DFT (r2SCAN) gives orthorhombic GaN4ScY2 (#25) a hole eff. mass (directional harmonic avg.) of 0.377 m_e.
DFT (r2SCAN) predicts that tetragonal Cl2CsILi2 (#121) (remark: doubtful) has a hole eff. mass (directional harmonic avg.) of 4.139 m_e.
DFT-LDA predicts that tetragonal CdGeRb2Se4 (#82) has a hole eff. mass (directional harmonic avg.) of 0.549 m_e.
r2SCAN+D3(BJ) predicts that triclinic C6H6N2O2Te (#2) has a hole eff. mass (directional harmonic avg.) of 2.179 m_e.